DFT results

TaW2SnS8, neutral S vacancy (next to 2 Sn and 1 W) in a sheet, 36-atom cell / GGA-PBEsol / height difference Δz between the highest and lowest atoms: 3.222 angstrom / mean outward relaxation of the nearest neighbours around the defect: 0.235 angstrom / maximum host-atom displacement: 0.697 angstrom
Ge₂PtS₂Te₂, neutral Pt-site vacancy in a sheet, periodic cell with 35 atoms / r²SCAN / height difference Δz between the highest and lowest atoms: 6.171 angstrom / mean outward relaxation of the nearest neighbours around the defect: -0.259 angstrom / maximum host-atom displacement: 0.546 angstrom
H₂CoO₂ (P3̄m1, trigonal), two-dimensional structure, thickness 1 layer / r2SCAN+rVV10 / height difference Δz between the highest and lowest atoms: 4.050 angstrom / lattice constant a: 3.087 angstrom
Nb₂HfSe₆, Ta incorporated on the Nb sublattice in a sheet, 1-in-6 replacement / r²SCAN (remark: doubtful: the cells may differ in a second way, such as a distortion that only some of them made, so their differences needn't come from the stated change) / height difference Δz between the highest and lowest atoms: 3.635 angstrom / avg. dopant–NN distance (6 neighbors): 2.595 angstrom
HfTiSnS6, neutral S vacancy (site 1 of 2) in a sheet, 36-atom cell / GGA-PBEsol / height difference Δz between the highest and lowest atoms: 3.183 angstrom / mean outward relaxation of the nearest neighbours around the defect: 0.214 angstrom / maximum host-atom displacement: 0.612 angstrom
NiPt₃O₈, neutral Ni-on-Pt antisite defect in a sheet, periodic cell with 36 atoms / GGA-PBEsol / height difference Δz between the highest and lowest atoms: 1.927 angstrom / mean outward relaxation of the nearest neighbours around the defect: -0.102 angstrom / maximum host-atom displacement: 0.117 angstrom
Hf2Pt2S3Se5, neutral S-on-Pt antisite in a sheet, 36-atom cell / HSE / height difference Δz between the highest and lowest atoms: 3.315 angstrom / mean outward relaxation of the nearest neighbours around the defect: 0.071 angstrom / maximum host-atom displacement: 0.265 angstrom
SnTeS4 (Pmn21), sheet, 4 layers / r2SCAN+D3(BJ) (remark: doubtful) / height difference Δz between the highest and lowest atoms: 20.77 angstrom / avg. interlayer spacing: 5.909 angstrom
TlCO2H, (001) film, about 9 Å thick, with Se for the outermost O / GGA-PBEsol / height difference Δz between the highest and lowest atoms: 8.818 angstrom / minimum distance d_min from a substitution site to any atom in the rest of the slab: 1.854 angstrom
AsP, neutral As-site vacancy in a sheet, periodic cell with 32 atoms / r²SCAN / height difference Δz between the highest and lowest atoms: 1.365 angstrom / mean outward relaxation of the nearest neighbours around the defect: -0.032 angstrom / maximum host-atom displacement: 0.093 angstrom
Sb6S4Se2Te3, neutral S-on-Se antisite (3-fold site) in a sheet, 30-atom cell / GGA-PBEsol / height difference Δz between the highest and lowest atoms: 7.124 angstrom / mean outward relaxation of the nearest neighbours around the defect: -0.017 angstrom / maximum host-atom displacement: 0.033 angstrom
Hf4ZrSTe9, neutral Te vacancy (site 4 of 9) in a sheet, 30-atom cell / GGA-PBEsol / height difference Δz between the highest and lowest atoms: 4.143 angstrom / mean outward relaxation of the nearest neighbours around the defect: 0.392 angstrom / maximum host-atom displacement: 0.432 angstrom
In₂BiSbTe₆, neutral Te-site vacancy (site 5 of 6) in a sheet, periodic cell with 20 atoms / r²SCAN / height difference Δz between the highest and lowest atoms: 7.649 angstrom / mean outward relaxation of the nearest neighbours around the defect: -0.033 angstrom / maximum host-atom displacement: 0.460 angstrom
CdAt₂, neutral Cd-site vacancy in a sheet, periodic cell with 36 atoms / r²SCAN / height difference Δz between the highest and lowest atoms: 3.645 angstrom / mean outward relaxation of the nearest neighbours around the defect: 0.055 angstrom / maximum host-atom displacement: 0.100 angstrom
NiSe₂ (nickel diselenide), Br incorporated on the Se sublattice in a sheet, Br doping level: 3.12% / GGA-PBEsol / height difference Δz between the highest and lowest atoms: 2.890 angstrom / avg. dopant–NN distance (3 neighbors): 2.582 angstrom / change in the in-plane area per atom: -0.581 %
In₂S₂Se, neutral S-site vacancy in a sheet, periodic cell with 35 atoms / r²SCAN / height difference Δz between the highest and lowest atoms: 6.430 angstrom / mean outward relaxation of the nearest neighbours around the defect: 0.370 angstrom / maximum host-atom displacement: 0.379 angstrom